Computed values

With DFT-PBEsol, we obtain for a sulfur dopant on a nitrogen site (site 2 of 2) in Hf8CN4 in R-3m (1 out of 8) a ΔE_sub of 2.1 eV.
Calculations on a tellurium dopant on an iron site in iron sesquioxide in R-3c (1 out of 16) with r2SCAN+rVV10 (remark: doubtful: the cells may be in different spin or electronic states, so their differences needn't come from the stated change) yield a ΔE_sub of 1.8 eV.